First-principles data

Within DFT (r2SCAN), Ti3AgS6 (P-31c) is found to have an ε_2^inter(3 eV) of 4.8 and an ε_2^inter(5 eV) of 8.5.